DFT results

Y₃Ir₂In₄ (P6̄), neutral Ir-on-Y antisite defect (Ir_Y), vs. pure elements, 27 atoms/cell
functional: MACE-MPA-0 (machine-learned potential)
E_f: 3.18 eV

Ni₅Sb₂ (P1̄), Bi-on-Sb substitution (Bi_Sb) (10-fold site), 1/8 substitution
functional: rev-vdW-DF2
remark: doubtful: it includes the strain energy of another functional's geometry
substitution energy: 1.12 eV

HfZrNb₂Se₆Te₂ (Pm)
functional: GGA-PBEsol
remark: doubtful: it includes the strain energy of another functional's geometry
ΔEf: -0.94 eV per atom

Y₂O₃, (001)-oriented film, thickness ~13 Å, Sc replacing the outermost Y atoms
functional: r²SCAN
EA: 1.87 eV

Zr₂Ag₄Zn₃(001) surface (Fmmm), 20.1 Å thick
functional: GGA-PBEsol
surface formation energy: 1.36 J m-2

La₂WMoC₃ (Cm)
functional: PET-OMAD-S (machine-learned potential)
ΔEf: -0.21 eV per atom

MnFe2Pt (I4/mmm)
functional: r²SCAN
remark: not the ground state
electronic DOS in a window of about ±0.4 eV centered on the Fermi energy: 0.734 states/eV per atom
spin polarization around the Fermi energy: -50.87 %
largest single-site spin moment (m_max): 3.700 μB

Ta₆NbMo (Cmmm)
functional: HSE06
electronic DOS in a window of about ±0.4 eV centered on the Fermi energy: 1.018 states/eV per atom

Zr₂C (C2/m)
functional: HSEsol
electronic DOS in a window of about ±0.4 eV centered on the Fermi energy: 0.447 states/eV per atom

BaCu (R-3m), (11-20) surface, 8.7 Å film
functional: r²SCAN+SOC
remark: doubtful: it includes the strain energy of another functional's geometry
surface formation energy: 0.52 J m-2

Ta₅Rh₄Pt(101) surface (P4/mmm), 8.4 Å thick
functional: GGA-PBEsol
vacuum work function: 4.25 eV

Rb₂CdZn₂O₄ (C2/m)
functional: r²SCAN
volume per atom: 16.0 Å3/atom

CsKSr₂Bi₂ (P4mm)
functional: r²SCAN
electron effective mass m*: 0.19 m₀

MnAl₂Ge (Cmcm)
functional: r²SCAN
magnetic moment: 0.20 μB/atom

CuCrSnSe₄ (Imma)
functional: r²SCAN
ΔEf: -0.57 eV per atom

Mo₂V₂Se₇Te (Cm)
functional: rVV10
electronic DOS in a window of about ±0.4 eV centered on the Fermi energy: 0.264 states/eV per atom
spin polarization around the Fermi energy: -24.05 %
largest single-site spin moment (m_max): 0.927 μB

half-Heusler TiNiGe (F-43m)
functional: HSE06
a: 5.604 angstrom
mass per unit volume: 6.763 g/cm³
mean nearest-neighbour (NN) spacing: 2.427 angstrom
average nearest-neighbor distance around Ni (CN = 8): 2.427 angstrom
experiment: TiNiGe (NiTiSi type, Pnma): density = 7.11 g/cm³ (293 K, X-ray density, X-ray diffraction)

tetragonal TlS (I4/mcm), Ge-on-Tl substitution (Ge_Tl) (4-fold site), 1/16 substitution
functional: GGA-PBEsol
substitution energy: -0.51 eV

NiC₂N₂S₂ (C2/m), neutral missing N atom (v_N), supercell size: 42 atoms
functional: r²SCAN+rVV10
total magnetic moment per cell: 11 μB
largest single-site spin moment (m_max): 1.487 μB

In₃Ga₂As₂Sb₃ (C2), N-on-As substitution (N_As) (next to 4 In), 1/6 substitution
functional: vdW-DF-cx
remark: doubtful: it includes the strain energy of another functional's geometry
substitution energy: 0.95 eV

Cd5SeTe4 (Imm2), (100) surface, 9.1 Å film
functional: r²SCAN
surface formation energy: 0.27 J m-2

Pd₂CuSn (Pmmm)
functional: GGA-PBEsol
electronic DOS in a window of about ±0.4 eV centered on the Fermi energy: 0.457 states/eV per atom

CdTaCu₄ (F4̄3m)
functional: r²SCAN
electronic DOS in a window of about ±0.4 eV centered on the Fermi energy: 0.668 states/eV per atom

Tl2ZnSiTe4 (I-42m), (100) surface, 16.7 Å film
functional: LDA
remark: doubtful: it includes the strain energy of another functional's geometry
surface formation energy: 0.26 J m-2